Calculated properties

tetragonal Au$_{6}$Cu (P4/mmm, no. 123) by r²SCAN => imaginary part of the interband dielectric function at 3 eV 7.5, imaginary part of the interband dielectric function at 5 eV 4.8
MgInSn4 (P21/c) by r²SCAN => calculated energy gap including spin-orbit interaction 0.00 eV
rhombohedral ordered ZrAs$_{0.25}$P$_{0.75}$ (R$\bar{3}$m, no. 166) by r²SCAN => L* (CIELAB colour) 70, a* coordinate in CIELAB color space 3, color parameter b* 0.00, chroma C* 3
tetragonal Rh$_{2}$Sc$_{3}$Zn (P4/mmm, no. 123) by r²SCAN => partial DOS of Sc 3d states at E$_{F}$ per eV and Sc atom 0.42, partial DOS of Rh 4d states at E$_{F}$ per eV and Rh atom 0.25, partial DOS of Zn 3d states at E$_{F}$ per eV and Zn atom 0.011